Calculated properties

LaCuOSe (P4/nmm) (-0.8% biaxial strain in the (001) plane) was studied in DFT-PBEsol (remark: without LO-TO splitting), where its top zone-centre optical mode equals 447 cm^-1. Within MACE-MPA-0 (machine-learned potential), CoRuMoNb (Pmmm, No. 47) (remark: without LO-TO splitting) is found to have a top zone-centre optical mode of 208 cm^-1. Within SevenNet-0 (machine-learned potential), Zn$_{3}$CdO$_{4}$ (Imm2, No. 44) (remark: without LO-TO splitting) is found to have a top zone-centre optical mode of 552 cm^-1. Within RPBE, a 2D sheet of GaS (+1.2% biaxial strain in its plane) (remark: without LO-TO splitting) is found to have a top zone-centre optical mode of 340 cm^-1.